First-principles data

Q: What does PBEsol give for Y3LuO6 (space group Cm)?
A: The bulk modulus B is 153 GPa.

Q: What does PET-MAD-S 1.6 (machine-learned potential) give for W$_3$Nb$_3$C$_5$ (space group Cm)?
A: The bulk modulus B is 246 GPa.

Q: What does PET-OMat-S+D3(BJ) (machine-learned potential) give for TiHfCl$_8$ (space group P2)?
A: The bulk modulus B is 12 GPa.

Q: What does PBEsol give for NaLiSrGeS4 (space group I-4)?
A: The bulk modulus B is 40 GPa.